Computed values

Cu3S2Se [R3m] was studied in LAK, where its DOS within ~0.2 eV of EF equals 0.797 states/eV per atom.
Within DFT-LDA, ordered W0.5Mo0.5Pt2 [P4/mmm] (+2.4% [001] uniaxial strain, lateral dimensions fixed) is found to have a DOS within ~0.2 eV of EF of 0.673 states/eV per atom, an E_strained − E_unstrained of 11.46 meV/atom and a uniaxial tensile stress (negative in compression) of 10.66 GPa.
Sc2CoIn [P4/mmm] ((100) in-plane biaxial strain of -1.5%) was studied in WC, where its DOS within ~0.2 eV of EF equals 0.496 states/eV per atom, its mean Fermi speed equals 4.169 10⁵ m/s, its spin polarization around the Fermi energy equals 13.98 % and its maximum local spin moment equals 0.921 μ_B.
Within r²SCAN-L, YPd6Si [P4/mmm] is found to have a DOS within ~0.2 eV of EF of 0.373 states/eV per atom.
Within DFT-LDA, SrScSb [P4/nmm] is found to have a DOS within ~0.2 eV of EF of 1.403 states/eV per atom.
Within r²SCAN, V2TiSiC4 [P3m1] (+1.5% [0001] uniaxial strain) is found to have a DOS within ~0.2 eV of EF of 0.485 states/eV per atom, an E_strained − E_unstrained of 2.174 meV/atom and a uniaxial tensile stress (negative in compression) of 3.907 GPa.
Within HSE, HfIrAuIn [F-43m] (cell parameters taken from HfIrCuIn) is found to have a DOS within ~0.2 eV of EF of 0.416 states/eV per atom and a mean Fermi speed of 6.471 10⁵ m/s.
Nb4VMo [P-3m1] was studied in AM05, where its DOS within ~0.2 eV of EF equals 1.335 states/eV per atom.
Sc2RuNi [Fm-3m] was studied in SOGGA11, where its DOS within ~0.2 eV of EF equals 0.462 states/eV per atom, its mean Fermi speed equals 4.043 10⁵ m/s, its arithmetic mean of the Voigt and Reuss shear moduli equals 53.33 GPa, its aggregate Young's modulus Y (VRH) equals 139.1 GPa, its elastic constant C11 equals 190.6 GPa and its elastic constant C12 equals 82.60 GPa.
Within v2-sregTM, La2Ir2Ni [Immm] is found to have a DOS within ~0.2 eV of EF of 0.508 states/eV per atom.
NiPt4Al5 [P4/mmm] was studied in r²SCAN, where its DOS within ~0.2 eV of EF equals 0.340 states/eV per atom.
ZrNbGe2Sb2 [P4mm] ((001) in-plane biaxial strain of -3%) was studied in mBEEF, where its DOS within ~0.2 eV of EF equals 0.237 states/eV per atom, its E_strained − E_unstrained equals 27.68 meV/atom and its mean in-plane stress σ∥ (positive = tensile) equals -7.018 GPa.
Within GGA-PBEsol, LuCu4In [F-43m] ((001) in-plane biaxial strain of +1.2%) is found to have a DOS within ~0.2 eV of EF of 0.114 states/eV per atom, an E_strained − E_unstrained of 2.592 meV/atom and a mean in-plane stress σ∥ (positive = tensile) of 2.319 GPa.
Within r²SCAN, ZrTa2C2 [Immm] is found to have a DOS within ~0.2 eV of EF of 0.304 states/eV per atom, a direction-averaged Drude plasma frequency of 4.470 eV and a ρ0λ averaged over transport directions of 15.50 10⁻¹⁶ Ω m².
YAgAl [P-62m] (cell parameters taken from YCuAl) was studied in GGA-PBEsol, where its DOS within ~0.2 eV of EF equals 0.443 states/eV per atom.
Within HSE, Zn2Pt5Cu [I4/mmm] (remark: doubtful) is found to have a DOS within ~0.2 eV of EF of 0.436 states/eV per atom.
AlLa2 [C2/c] was studied in HISS+SOC, where its DOS within ~0.2 eV of EF equals 0.844 states/eV per atom.
Within rSCAN, CGe2Si5 [P3m1] is found to have a DOS within ~0.2 eV of EF of 0.056 states/eV per atom.
Within rVV10, ZrTi2SSe5 [Cm] is found to have a DOS within ~0.2 eV of EF of 0.224 states/eV per atom.
Within MS-PBEl, Pt2CuAl [P4/mmm] is found to have a DOS within ~0.2 eV of EF of 0.186 states/eV per atom and a mean Fermi speed of 5.740 10⁵ m/s.
Within optB88-vdW, CoNiB2 [Amm2] (at 4 GPa) is found to have a DOS within ~0.2 eV of EF of 0.517 states/eV per atom and a mean Fermi speed of 3.282 10⁵ m/s.
Within GGA-PBEsol, CaMn2Si2N [I4/mmm] (remark: not the ground state) is found to have a DOS within ~0.2 eV of EF of 0.553 states/eV per atom, a spin polarization around the Fermi energy of 36.85 %, an arithmetic mean of the Voigt and Reuss shear moduli of 48.52 GPa, an aggregate Young's modulus Y (VRH) of 130.7 GPa, an elastic constant C11 of 151.7 GPa and an elastic constant C12 of 118.8 GPa.
Within HSE, YLaIrZn [F-43m] is found to have a DOS within ~0.2 eV of EF of 0.487 states/eV per atom, a mean Fermi speed of 6.071 10⁵ m/s, an arithmetic mean of the Voigt and Reuss shear moduli of 26.94 GPa, an aggregate Young's modulus Y (VRH) of 73.24 GPa, an elastic constant C11 of 132.5 GPa and an elastic constant C12 of 63.70 GPa.
Hf2TiMnAl3 [P6mm] (+2% [11-20] uniaxial strain) was studied in optB86b-vdW, where its DOS within ~0.2 eV of EF equals 0.782 states/eV per atom, its spin polarization around the Fermi energy equals 32.68 %, its maximum local spin moment equals 1.667 μ_B, its E_strained − E_unstrained equals 3.492 meV/atom and its uniaxial tensile stress (negative in compression) equals 3.199 GPa.
Within GGA-PBEsol, EuAg2Si2 [I4/mmm] is found to have a DOS within ~0.2 eV of EF of 1.325 states/eV per atom, a spin polarization around the Fermi energy of 79.28 % and a maximum local spin moment of 6.688 μ_B.
AgAuTe2 [P3m1] was studied in revTPSS, where its DOS within ~0.2 eV of EF equals 0.673 states/eV per atom and its mean Fermi speed equals 5.641 10⁵ m/s.
ZrTa2TiB4 [Pmm2] was studied in DFT-LDA, where its DOS within ~0.2 eV of EF equals 0.389 states/eV per atom.
Within GGA-PBEsol, RhPdZnAl [P4mm] is found to have a DOS within ~0.2 eV of EF of 0.304 states/eV per atom, a mean Fermi speed of 5.946 10⁵ m/s, an arithmetic mean of the Voigt and Reuss shear moduli of 66.99 GPa, an aggregate Young's modulus Y (VRH) of 179.5 GPa, an elastic constant C11 of 233.4 GPa and an elastic constant C12 of 170.1 GPa.
Within GGA-PBEsol, Mg6Cu2Pd [P-3m1] is found to have a DOS within ~0.2 eV of EF of 0.308 states/eV per atom, an arithmetic mean of the Voigt and Reuss shear moduli of 26.79 GPa, an aggregate Young's modulus Y (VRH) of 70.17 GPa, an elastic constant C11 of 116.7 GPa, an elastic constant C12 of 51.53 GPa and an elastic constant C13 of 18.92 GPa.
CaMgBi [I4/mmm] was studied in BEEF-vdW, where its DOS within ~0.2 eV of EF equals 0.231 states/eV per atom, its arithmetic mean of the Voigt and Reuss shear moduli equals 22.28 GPa, its aggregate Young's modulus Y (VRH) equals 55.27 GPa, its elastic constant C11 equals 67.07 GPa, its elastic constant C12 equals 29.66 GPa and its elastic constant C13 equals 13.82 GPa.
Within HSE, WGa2 [Cmcm] is found to have a DOS within ~0.2 eV of EF of 0.158 states/eV per atom, an arithmetic mean of the Voigt and Reuss shear moduli of 117.1 GPa, an aggregate Young's modulus Y (VRH) of 288.8 GPa, a Poisson's ratio (Voigt–Reuss–Hill average) of 0.233, a longitudinal sound speed in the polycrystalline material of 5.325 km s⁻¹ and a polycrystalline shear wave velocity of 3.142 km s⁻¹.
Ta2WTi2C5 [P3m1] (on the lattice of Ta2WMo2C5) was studied in rSCAN, where its DOS within ~0.2 eV of EF equals 0.500 states/eV per atom.